crystal, system, theory, remark, area-normalised count of contacts from film tin to electrode platinum [per nm²], minimum Sn(film)–Pt(electrode) interatomic distance d_min [Å], mean contact distance between the film's tin and the electrode's platinum atoms [Å]
"MFM capacitor at 0 V (ferroelectric: tetragonal P4mm BaTiO₃ (001), both electrodes: Pt (001))", "17 cation planes thick, ending in TiO2, fcc Pt strained to fit the film, abrupt single-domain model, with Sn in place of all the outermost cations at its top interface, polarized toward the top interface, at the interface that the polarization points toward", r²SCAN+rVV10, not checked against measurements, 25.4, 2.94, 2.94